Simulation summary

Q: What does HSE06 on r²SCAN+rVV10 geometries give for wurtzite-structure AlN with 6.25% anion-site occupancy by oxygen and 2.08% charge-compensating metal-site vacancies (epitaxial (0001) film, in-plane biaxial strain of -2%, Al47N45O3 supercell) (remark: this method missed its lab check)?
A: The computed band gap (counting any defect levels) is 4.89 eV.